Compound, Space group, Case, Method, Remark, Result
NiPtSi2(010) surface, Pmc2_1, 5.7 Å thin film, LDA, -, DOS within ~0.2 eV of EF 0.584 states/eV per atom
FeMn(101) surface, P4/mmm, 7.9 Å thin film, LDA, doubtful, DOS within ~0.2 eV of EF 1.357 states/eV per atom
NiScSi(010) surface, Pnma, 6.0 Å thin film, PBE, -, DOS within ~0.2 eV of EF 0.651 states/eV per atom
CoGe2Pd(100) surface, Pmn2_1, 6.8 Å thin film, PBEsol, -, DOS within ~0.2 eV of EF 0.579 states/eV per atom
PdNiGe2, Pmn21, "(100) surface, 3.5 Å film", PBEsol, -, DOS within ~0.2 eV of EF 0.590 states/eV per atom
Li2GaPTe, P4/mmm, "(110) surface, 10.1 Å film", PBE, doubtful, DOS within ~0.2 eV of EF 0.266 states/eV per atom
CN2NbTi2, Immm, -, WC, -, DOS within ~0.2 eV of EF 0.368 states/eV per atom
SiTi, -, "thin film exposing the (100) face, thickness ~10 Å, Cu replacing the outermost Si atoms", WC, -, DOS within ~0.2 eV of EF 0.787 states/eV per atom; spin polarization near EF 23.88 %; maximum local spin moment 0.710 μB